DFT results

Q: What does HSE06 give for a (001)-oriented surface of monoclinic yttrium silver sulfide YAgS$_{2}$ (space group C2/m) (12.2 Å thick layer)?
A: The calculated band-gap energy is 1.84 eV.

Task: estimate the HSE06 result for a (100)-oriented surface of orthorhombic yttrium molybdenum nitride YMoN$_{3}$ (space group Ama2) (5.6 Å thick layer).
Answer: calculated band-gap energy 2.27 eV

Task: estimate the r²SCAN result for the (110) surface of RuZn4 (space group I4/m) (17.7 Å film).
Answer: calculated band-gap energy 0.00 eV

Task: estimate the LDA result for monoclinic Hf$_{2}$PtSe$_{3}$Te$_{3}$ (space group Cm).
Answer: calculated band-gap energy 0.24 eV

Q: What does BEEF-vdW give for TaMoRu₅Co (space group I4mm, #107)?
A: The calculated band-gap energy is 0.00 eV.

Task: estimate the HSE06 result for orthorhombic HfZr$_{2}$Rh$_{3}$ intermetallic (space group Immm).
Answer: calculated band-gap energy 0.00 eV

Q: What does HSE06 give for tetragonal AlBSb$_{2}$ (space group I-42d)?
A: The calculated band-gap energy is 0.64 eV.

Q: What does HSE06 give for Sc5Sb4Se (space group Immm)?
A: The calculated band-gap energy is 0.00 eV.

Q: What does LDA give for a slab model of the (0001) surface of Ni$_{2}$AgIn$_{2}$ intermetallic (thickness t ≈ 10 Å (ordered-cell indices))?
A: The calculated band-gap energy is 0.00 eV.

Q: What does LDA give for a 2D form of monoclinic AsGeSe (space group C2/m) (layer count 3)?
A: The calculated band-gap energy is 0.30 eV.

Task: estimate the MS1 result for a (0001) film of Sc4Co2Au (about 14 Å thick (on the ordered crystal's own axes), with Y for the outermost Sc).
Answer: calculated band-gap energy 0.00 eV

Q: What does HSE06 give for cubic RhPtNiGa intermetallic (space group F-43m)?
A: The calculated band-gap energy is 0.00 eV.